amorphous Al₂O₃ with a surface OH density of 7.2 nm⁻², surface Al atom (bonded to 4 O, and to F of the adsorbate; 1.4 Å below the adsorbate-free surface's top heavy atom) beside reacted MoF6 (split into F5MoO (with O from the slab, with no bond to the surface) and F (on Al)), coverage 0.90 per nm² / r2SCAN+rVV10 (remark: one small patch, and a learned potential made the glass; the surface is metastable, as it has a lower form; includes a rearrangement of the slab; other products may be lower) / smallest bonded Al–O distance: 1.77 angstrom / largest bond length d(Al–O): 2.22 angstrom / interatomic distance of the Al-F bond (substrate to adsorbate): 1.67 angstrom